With r2SCAN with half a core hole, we obtain for an O atom (neighbours Zn at 1.98 Å (which has 5 O), In at 2.14 Å (6 O), In at 2.22 Å (4 O), In at 2.35 Å (6 O); 3.53 Å from the defect) at an O vacancy (charge 0; the missing O was bonded to 1 In, 1 Ga and 1 Zn; nearest metals In at 1.8 Å, Ga at 2.0 Å, Zn at 2.2 Å, In at 3.3 Å and In at 3.5 Å) in amorphous In-Ga-Zn-O (In:Ga:Zn = 2:3:1) (remark: such values missed their lab check; a learned potential made the glass; includes a lasting rearrangement of the glass) an O K-edge XAS onset shift vs. the same atom in the defect-free structure of -0.29 eV and a centre-of-gravity shift of the O K-edge absorption spectrum with respect to the same atom in the defect-free cell of 0.16 eV.
Calculations on an O atom (neighbours Ga at 1.86 Å (which has 4 O), Zn at 2.01 Å (3 O), Zn at 2.04 Å (4 O), In at 2.56 Å (6 O); 2.45 Å from the defect) at an O vacancy (charge +2; the missing O was bonded to 2 Ga and 2 Zn; nearest metals Zn at 2.1 Å, Ga at 2.3 Å, Ga at 2.4 Å, Zn at 2.4 Å and Ga at 2.9 Å) in InGaZnO4 (amorphous, low density, 5.53 g/cm³) with r2SCAN with a full core hole (remark: such values missed their lab check; a learned potential made the glass) yield an O K-edge XAS onset shift vs. the same atom in the defect-free structure of -0.56 eV and a centre-of-gravity shift of the O K-edge absorption spectrum with respect to the same atom in the defect-free cell of -0.14 eV.
With r2SCAN with half a core hole, we obtain for an O atom (of a hydroxyl; neighbours In at 2.18 Å (which has 6 O), In at 2.19 Å (5 O), In at 2.32 Å (6 O); H at 0.983 Å; 0.98 Å from the defect) at interstitial H (charge +1; as a hydroxyl; nearest metals Zn at 2.3 Å, In at 2.4 Å, In at 2.4 Å, In at 2.6 Å and In at 3.7 Å) in amorphous In-Zn-O with In:Zn = 5:1 (remark: such values missed their lab check; a learned potential made the glass) an O K-edge XAS onset shift vs. the same atom in the defect-free structure of 2.47 eV and a centre-of-gravity shift of the O K-edge absorption spectrum with respect to the same atom in the defect-free cell of 1.73 eV.
With LAK with a full core hole on r2SCAN geometries, we obtain for an O atom (neighbours Ga at 1.87 Å (which has 5 O), Ga at 1.97 Å (4 O), In at 2.03 Å (6 O); 3.56 Å from the defect) at an O vacancy (charge 0; the missing O was bonded to 4 Ga; nearest metals Ga at 1.9 Å, Ga at 1.9 Å, Ga at 2.4 Å, Ga at 2.8 Å and Ga at 3.1 Å) in amorphous In-Ga oxide (In:Ga = 1:5) (remark: such values missed their lab check; a learned potential made the glass; includes a lasting rearrangement of the glass) an O K-edge XAS onset shift vs. the same atom in the defect-free structure of -0.94 eV and a centre-of-gravity shift of the O K-edge absorption spectrum with respect to the same atom in the defect-free cell of 0.21 eV.
Calculations on an O atom (neighbours Ga at 1.89 Å (which has 3 O), Ga at 1.89 Å (4 O), Zn at 1.95 Å (4 O); 3.06 Å from the defect) at an O vacancy (charge 0; the missing O was bonded to 3 Ga; nearest metals Ga at 1.3 Å, Ga at 1.8 Å, Ga at 2.9 Å, Zn at 3.4 Å and Ga at 3.5 Å) in amorphous Ga-Zn-O with Ga:Zn = 2:1 with r2SCAN with half a core hole (remark: such values missed their lab check; a learned potential made the glass; includes a lasting rearrangement of the glass) yield an O K-edge XAS onset shift vs. the same atom in the defect-free structure of -0.56 eV and a centre-of-gravity shift of the O K-edge absorption spectrum with respect to the same atom in the defect-free cell of 0.03 eV.
Calculations on an O atom (neighbours Zn at 1.95 Å (which has 4 O), Ga at 1.97 Å (4 O), Zn at 2.00 Å (4 O), Ga at 2.01 Å (4 O); 2.06 Å from the defect) at an O vacancy (charge +2; the missing O was bonded to 1 Ga and 2 Zn; nearest metals Ga at 1.8 Å, Zn at 2.1 Å, Zn at 2.2 Å, Ga at 3.2 Å and Zn at 3.5 Å) in amorphous Ga-Zn-O with Ga:Zn = 1:1 with r2SCAN with half a core hole (remark: such values missed their lab check; a learned potential made the glass) yield an O K-edge XAS onset shift vs. the same atom in the defect-free structure of 1.16 eV and a centre-of-gravity shift of the O K-edge absorption spectrum with respect to the same atom in the defect-free cell of -0.04 eV.
With r2SCAN with half a core hole, we obtain for an O atom (of a hydroxyl; neighbours Zn at 1.99 Å (which has 4 O), In at 2.27 Å (6 O), In at 2.36 Å (6 O); H at 0.967 Å; 0.97 Å from the defect) at interstitial H (charge +1; as a hydroxyl; nearest metals Zn at 2.4 Å, In at 2.6 Å, In at 2.7 Å, Zn at 2.9 Å and Zn at 3.0 Å) in amorphous In-Ga-Zn-O (In:Ga:Zn = 1:1:2) (remark: such values missed their lab check; a learned potential made the glass) an O K-edge XAS onset shift vs. the same atom in the defect-free structure of 2.61 eV and a centre-of-gravity shift of the O K-edge absorption spectrum with respect to the same atom in the defect-free cell of 1.29 eV.
Calculations on an O atom (neighbours Ga at 1.90 Å (which has 4 O), Zn at 2.06 Å (4 O), In at 2.10 Å (4 O), In at 2.29 Å (5 O); 2.2 Å from the defect) at an O vacancy (charge +2; the missing O was bonded to 2 In, 1 Ga and 1 Zn; nearest metals In at 2.1 Å, Zn at 2.3 Å, Ga at 2.5 Å, In at 2.7 Å and In at 3.4 Å) in amorphous In-Ga-Zn-O (In:Ga:Zn = 4:2:3) with r2SCAN with half a core hole (remark: such values missed their lab check; a learned potential made the glass) yield an O K-edge XAS onset shift vs. the same atom in the defect-free structure of 0.20 eV and a centre-of-gravity shift of the O K-edge absorption spectrum with respect to the same atom in the defect-free cell of -0.02 eV.
Calculations on a hydroxyl's O at interstitial H (charge +1) in amorphous In-Ga-Zn-O (In:Ga:Zn = 10:1:1) with LAK with a full core hole on r2SCAN geometries (remark: such values missed their lab check; a learned potential made the glass; some sites aren't minima in HSE06; some sites include a lasting rearrangement of the glass) yield an average defect-induced shift in the absorption onset of the O K edge, same atom with and without the defect, for the 6 absorbing sites bonded to 2 In of 1.97 eV, an O K-edge XAS onset shift vs. the same atom without the defect (mean of the 7 sites with 2 In and 1 Zn nearest neighbors) of 2.20 eV, an average defect-induced shift in the absorption onset of the O K edge, same atom with and without the defect, for the 13 absorbing sites bonded to 3 In of 2.05 eV, a shift of the intensity-weighted mean energy of the oxygen K-edge absorption from the same atom's defect-free value, averaged across 28 sites of 1.02 eV, a defect-induced shift of the O K-edge XAS centroid for the same atom (lowest of 28 sites) of 0.63 eV and an O K-edge XANES centroid shift vs. the same atom without the defect (max of 28 sites) of 1.61 eV.
Calculations on an O atom (neighbours Ga at 1.86 Å (which has 4 O), In at 2.12 Å (5 O), In at 2.14 Å (5 O); 2.19 Å from the defect) at an O vacancy (charge +2; the missing O was bonded to 1 In and 2 Ga; nearest metals Ga at 1.8 Å, Ga at 2.3 Å, In at 2.5 Å, In at 3.1 Å and In at 3.4 Å) in amorphous In-Ga oxide (In:Ga = 1:1) with r2SCAN with a full core hole (remark: such values missed their lab check; a learned potential made the glass) yield an O K-edge XAS onset shift vs. the same atom in the defect-free structure of 0.55 eV and a centre-of-gravity shift of the O K-edge absorption spectrum with respect to the same atom in the defect-free cell of 0.04 eV.
With r2SCAN with half a core hole, we obtain for an O atom (neighbours Zn at 1.94 Å (which has 4 O), Zn at 1.96 Å (4 O), Zn at 2.01 Å (4 O), Zn at 2.01 Å (3 O); 2.4 Å from the defect) at an O vacancy (charge 0; the missing O was bonded to 2 In and 1 Zn; nearest metals Zn at 1.2 Å, In at 1.9 Å, In at 2.1 Å, Zn at 3.2 Å and Zn at 3.4 Å) in amorphous In-Zn-O with In:Zn = 1:3 (remark: such values missed their lab check; a learned potential made the glass) an O K-edge XAS onset shift vs. the same atom in the defect-free structure of 0.24 eV and a centre-of-gravity shift of the O K-edge absorption spectrum with respect to the same atom in the defect-free cell of -0.18 eV.
With r2SCAN with half a core hole, we obtain for an O atom (of a hydroxyl; neighbours Zn at 1.94 Å (which has 4 O), Zn at 2.05 Å (4 O), Zn at 2.07 Å (4 O); H at 1.003 Å; 1.0 Å from the defect) at interstitial H (charge +1; as a hydroxyl; nearest metals Zn at 2.4 Å, Zn at 2.4 Å, Zn at 2.6 Å, Zn at 2.8 Å and Zn at 2.8 Å) in amorphous Ga-Zn-O with Ga:Zn = 1:5 (remark: such values missed their lab check; a learned potential made the glass; includes a lasting rearrangement of the glass) an O K-edge XAS onset shift vs. the same atom in the defect-free structure of 1.98 eV and a centre-of-gravity shift of the O K-edge absorption spectrum with respect to the same atom in the defect-free cell of 1.37 eV.
Calculations on an O atom (neighbours In at 2.03 Å (which has 5 O), In at 2.12 Å (5 O), In at 2.17 Å (5 O); 2.7 Å from the defect) at an O vacancy (charge 0; the missing O was bonded to 3 In; nearest metals In at 1.7 Å, In at 2.1 Å, In at 2.5 Å, In at 3.1 Å and In at 3.1 Å) in amorphous In-Ga-Zn-O (In:Ga:Zn = 4:1:1) with LAK with a full core hole on r2SCAN geometries (remark: such values missed their lab check; a learned potential made the glass; it may ionize in a larger cell) yield an O K-edge XAS onset shift vs. the same atom in the defect-free structure of 0.00 eV and a centre-of-gravity shift of the O K-edge absorption spectrum with respect to the same atom in the defect-free cell of -0.17 eV.